1. La4Mn3FeSi4 (space group Pmm2), +3% biaxial strain in the (001) plane, other dimensions held: PBEsol theoretical band gap 0.00 eV
2. Mo6MnSe8 (space group R-3): PBE largest spin moment on one atom 4.568 μB
3. LaYGeI2, two-dimensional crystal, -0.75% biaxial strain in its plane: PW91+SOC (remark: doubtful: the gap is so narrow that the bands may be inverted) hole mass (harmonic mean over directions) 0.433 m_e
4. SrFe2As2 (space group I4/mmm): PBEsol density 6.697 g/cm³, mean distance to the nearest neighbour 2.472 Å, lattice constant a 3.923 Å, lattice constant c 11.25 Å, mean distance from the Sr site to its 16 nearest neighbours 3.326 Å; vs observed: density = 6.098 g/cm³ (ThCr2Si2 type, single crystal, 250 K, single-crystal x-ray diffraction), a = 3.929, c = 12.317 Å (ThCr2Si2 type, single crystal, 250 K, single-crystal x-ray diffraction)